Simulation summary

1. Ba17HgCr12S36 in P1: HSE (remark: the magnetic order is undecided) magnetic moment 0.00 μB per atom
2. orthorhombic In2W3O12: HSE magnetic moment 0.00 μB per atom
3. Ag3InGa2Se6 in I-4: r²SCAN magnetic moment 0.00 μB per atom
4. Ti2SiC MAX phase: GGA-PBEsol magnetic moment 0.00 μB per atom
5. Hf2CoCuSn2 in P3m1: r²SCAN magnetic moment 0.00 μB per atom
6. La2NiS in Cmcm: r2SCAN+rVV10 magnetic moment 0.00 μB per atom
7. Ca2Ge in Fm-3m: r²SCAN magnetic moment 0.00 μB per atom
8. HgCdAsI in Pmma: r2SCAN+rVV10 magnetic moment 0.00 μB per atom
9. MgVO3 in R-3: HSE magnetic moment 0.00 μB per atom
10. ZnGa2S4 in P-42m: r²SCAN magnetic moment 0.00 μB per atom
11. La3Cu2In3 in C2/m: r2SCAN+rVV10 magnetic moment 0.00 μB per atom
12. Pt6ZnIn in Fm-3m: r²SCAN magnetic moment 0.00 μB per atom
13. MgPt6Al8 in R-3: r²SCAN magnetic moment 0.00 μB per atom
14. HgGa2Te2 in R-3m: rev-vdW-DF2 magnetic moment 0.00 μB per atom
15. Hg3TeS2 in C2: r²SCAN magnetic moment 0.00 μB per atom
16. RhPt7 in Fm-3m: r²SCAN magnetic moment 0.41 μB per atom
17. Li3Ag3Sn2 in R3m: r²SCAN magnetic moment 0.00 μB per atom
18. Ag16Zn8SnSi7O32 in P1: r2SCANh magnetic moment 0.00 μB per atom
19. SrBeS2 in I-42d: HSE magnetic moment 0.00 μB per atom
20. litharge (PbO): vdW-DF-cx magnetic moment 0.00 μB per atom
21. MgPd5Hg2 in Cmmm: r²SCAN magnetic moment 0.00 μB per atom
22. La4Ir2Te in R-3m: r2SCAN+D4 magnetic moment 0.00 μB per atom
23. Bi2SnS4 in R-3m: HSE06+D3 magnetic moment 0.00 μB per atom
24. ScCrTeO6 in P321: r2SCAN+U (remark: the magnetic order is undecided) magnetic moment 0.11 μB per atom
25. Zr2GeAsTe2 in P-4m2: GGA-PBEsol magnetic moment 0.00 μB per atom
26. TaVMo2B4 in Cm: r²SCAN magnetic moment 0.00 μB per atom
27. Dy5Se7 in C2/m: r2SCAN+rVV10 (remark: 4f moments left out) magnetic moment 0.00 μB per atom
28. mu-Mo6Co7: GGA-PBEsol magnetic moment 0.13 μB per atom
29. Ga2SeS in Pnma: HSE06+D3 magnetic moment 0.00 μB per atom
30. Mg2In2Se5 in P-3m1: HSE06+D3 magnetic moment 0.00 μB per atom
31. Sr3LaO4 in C2/m: r²SCAN magnetic moment 0.00 μB per atom
32. SrPtIn6 in P4/mmm: r2SCAN+rVV10 magnetic moment 0.00 μB per atom